1. interstitial H in amorphous In-Al oxide (In:Al = 2:1), mean over sites, Fermi level at the conduction band minimum, against ½H2: DD-PBE0 (remark: a learned potential made the glass; not checked against measurements; some of its traps are shallow in r2SCAN, and may ionise in a larger cell) formation energy (charge -1) 0.04 eV
2. incoming O atom adsorbed on Rh(111) with 11.9 F per nm² already on the surface, supercell area of 1.01 nm²: rev-vdW-DF2 (remark: this method missed its lab check on clean surfaces) formation energy (against H2O(g) and H2(g)) 1.11 eV, change in adsorption energy from the clean surface (positive if weaker) 0.89 eV
3. oxygen interstitial near the interface between orthorhombic HfO2(100) and amorphous SiO2, 4.8 Å into the amorphous SiO2 from interface 1, bonded to 2 Si at charge 0, bonded to 2 Si at charge -2, Fermi level at the VBM of orthorhombic HfO2, against O2 molecules: HISS (remark: one site in one model; the defect moves or rebonds away from this site; not checked against measurements) formation energy (charge 0) 1.88 eV
4. C vacancy near the SiO2/4H-SiC(1-100) interface, 2.0 Å into the 4H-SiC from interface 1, at a site bonded to 4 Si, Fermi level at the VBM of 4H-SiC, against graphite: HISS (remark: one site in one model; not checked against measurements) formation energy (charge 0) 5.15 eV, formation energy (charge -1) 8.43 eV, formation energy (charge -2) 11.69 eV
5. interstitial O in amorphous In-Ga-Zn oxide (In:Ga:Zn = 1:1:4), mean over 4 sites with 1 In + 2 Zn around the defect's anion, Fermi level at the conduction band minimum, against ½O2: HSE06 (remark: a learned potential made the glass; not checked against measurements, and a related check on crystals missed) formation energy (charge -2) -1.04 eV
6. oxygen vacancy near the SiO2/Si(111) interface, 1.9 Å inside amorphous SiO2 from interface 1, site with 2 bonds to Si, EF set at EV of Si, exchange with O2 molecules: HISS (remark: one site in one model; not checked against measurements) formation energy (charge 0) 5.39 eV
7. atomic hydrogen adsorbed on iridium (111) with CN preadsorbed at 6.2 per nm², supercell area of 1.61 nm²: optB88-vdW//rev-vdW-DF2 (remark: the same calculation in rev-vdW-DF2 missed its lab check on clean surfaces; the search may have missed a lower arrangement of the layer) formation energy (against H2(g)) -0.28 eV
8. O_i near the a-ZrO2/a-Al2O3 interface, 2.7 Å into the amorphous Al2O3 from interface 1, bonded to 1 Al + 1 O at charge +2, bonded to 2 Al + 1 Zr at charge -2, Fermi level at the VBM of amorphous ZrO2, against O2 molecules: HSE06 (remark: one site in one model; not converged with the cell's size; its depth differs with its charge; not checked against measurements) formation energy (charge -1) 2.91 eV
9. Mo/Mo3Si(110) (adatom, Si-terminated surface, preadsorbed O at 5.9 nm⁻²), supercell area of 1.35 nm²: rev-vdW-DF2 (remark: this method missed its lab check on clean surfaces; the layer rearranges into a higher form than its reference, and a lower one may exist) formation energy (against Mo(s)) 0.87 eV, change in adsorption energy from the clean surface (positive if weaker) -0.32 eV
10. near-interfacial oxygen vacancy in the SiO2/GaN(1-100) system, in a-SiO2, 4.5 Å from interface 1, site bonded to 2 Si, EF at the GaN VBM, referenced to molecular O2: HISS (remark: one site in one model; not converged with the cell's size; not checked against measurements) formation energy (charge +2) 3.26 eV
11. O-vacancy defect in a-In-Hf-Zn-O of metal composition In:Hf:Zn = 3:1:2 (atomic), site average, EF at the conduction-band edge, referenced to ½O2: HISS (remark: a learned potential made the glass; not checked against measurements) formation energy (charge +2) 4.12 eV
12. interstitial Cl in amorphous InGaZnO4, at a site where it rests at charge -1 as a chloride ion, with Cl bonded to Ga at 2.47 Å, In at 2.67 Å, Zn at 2.76 Å, In at 2.97 Å, Fermi level at the conduction band minimum, against ½Cl2: HSE06 (relaxed in HSE06) (remark: a learned potential made the glass; not checked against measurements; one site in one model) formation energy (charge -1) -0.85 eV
13. Al on Zn's site near the interface of amorphous Al2O3 on amorphous InGaZn4O7, 6.9 Å into the amorphous InGaZn4O7 from interface 2, at a site bonded to 4 O, Fermi level at the VBM of amorphous InGaZn4O7, against fcc Al and hcp Zn: HSE06 (remark: one site in one model; a hybrid's energy for a metal is a doubtful reference; not checked against measurements) formation energy (charge +1) -6.09 eV
14. incoming O atom adsorbed on Mo(110) with 6.2 I per nm² already on the surface, supercell area of 1.12 nm²: optB88-vdW//rev-vdW-DF2 (remark: the same calculation in rev-vdW-DF2 missed its lab check on clean surfaces) formation energy (against H2O(g) and H2(g)) -1.51 eV, change in adsorption energy from the clean surface (positive if weaker) 0.40 eV
15. SiN(C(CH3)(NCH3))(CH3) adsorbed on Ni/Si-terminated NiSi(010) (axes b < a < c): rev-vdW-DF2 (remark: this method missed its lab check) formation energy (against CH4(g), NH3(g), SiH4(g) and H2(g)) 2.14 eV
16. interstitial oxygen near the interfaces of a ZrO2/SiO2 bilayer dielectric on Si(001), 4.7 Å into the amorphous ZrO2 from interface 3, the second interface of SiO2 with ZrO2, bonded to 1 Si + 2 Zr at charge -2, Fermi level at the VBM of Si, against O2 molecules: HISS (remark: one site in one model; includes a wider rearrangement of the stack; the defect moves or rebonds away from this site; not converged with the cell's size; not checked against measurements) formation energy (charge -2) -2.47 eV